When Zr<sub>6</sub>Ti<sub>12</sub>O [R-3m] is calculated with r²SCAN, the r2SCAN resistivity of a square wire of width 8 nm at room temperature, including any spin-orbit correction is 117.6 uOhm cm, the τ<sub>Drude</sub> (300 K, r2SCAN, SOC-corrected where applicable) is 6.4 fs, the phonon contribution to the resistivity at 77 K from Ziman's formula with the r2SCAN functional and any spin-orbit coupling (SOC) correction is 19.70 uOhm cm, the plasma frequency (r2SCAN, with any SOC correction) is 2.53 eV, the phonon-limited (1/ρ)(dρ/dT) at room temperature is 0.360 % per K and the resistivity anisotropy ρ<sub>max</sub>/ρ<sub>min</sub> (r2SCAN, with any spin-orbit correction) is 1.27.